First-principles data

zinc silicon nitride (ZnSiN₂) [R-3m], (11-20) facet, 4.2-Å-thick slab
functional: RPBE
remark: doubtful: it includes the strain energy of another functional's geometry
surface energy: 2.31 J/m²

Hf₂SnS₃Se₃ [Cm]
functional: PET-OMat-S+D3(BJ) (machine-learned potential)
bulk modulus: 39 GPa

TiMoSi₂ (100) surface [Pmn2₁], 5.9-Å-thick slab
functional: WC
remark: doubtful: it includes the strain energy of another functional's geometry
surface energy: 2.18 J/m²

GeSiCSn (11-20) surface [P3m1], 5.6-Å-thick slab
functional: DFT (r2SCAN)
density of states within about 0.2 eV of the Fermi level: 0.230 states/eV per atom